Simulation summary

crystal	symmetry	theory	remark	top zone-centre optical mode [cm^-1]
ZrRu$_2$Ge	Fm$\bar{3}$m, cubic	PET-OMAD-S (machine-learned potential)	without LO-TO splitting	226